{"formula": "one Ti adatom on the Cu(100) surface biaxially compressed by 3%", "xc": "r²SCAN+rVV10", "shortest interatomic distance to Cu at the top of the lowest hopping barrier [Å]": 2.39, "transition-state height above the clean surface's topmost atom, for the lowest-barrier hop [Å]": 1.91, "q_Bader(TS), lowest-barrier hop [e]": 0.93, "magnitude of the adatom's Hirshfeld magnetic moment (spin only) at the easiest hop's transition state [Bohr magnetons]": 1.93}